{"compound": "orthorhombic MgSiN2", "space_group": "Pna21", "method": "a photodiode's simulation (drift-diffusion, with HSE06's gap and AMSET on r²SCAN's bands)", "η × f_3dB [GHz]": 0.00, "quantum efficiency under 248 nm illumination [%]": 0.00}
{"compound": "orthorhombic Bi2S3", "space_group": "Pnma", "method": "a photodiode's simulation (drift-diffusion, with HSE06's gap and carriers and r²SCAN's spectrum)", "η × f_3dB [GHz]": 0.00, "quantum efficiency under 980 nm illumination [%]": 0.00}